Calculations on YUS4 (C2/m) with r2SCAN+rVV10 yield a distance to the convex hull of 75 meV/atom, an atomization energy per atom of 5.63 eV/atom, a crystal density of 4.78 g/cm3 and a formation enthalpy with spin-orbit coupling of -1.874 eV/atom.

With DFT (r2SCAN), we obtain for LaMn2Si2C (P4/mmm) a formation energy of -0.4 eV/atom.

Calculations on Rb2SiCl5F (No. 107) with r2SCAN+rVV10 yield an average Bader volume per Rb atom of 26.6 Å^3, an average Bader volume per Si atom of 3.9 Å^3, an average Bader volume per Cl atom of 29.3 Å^3 and an average Bader volume per F atom of 17.4 Å^3.

Calculations on RbTiI3 (No. 12) with r2SCAN+U+rVV10 yield a Ti spin moment magnitude (with SOC) of 1.69 μ_B.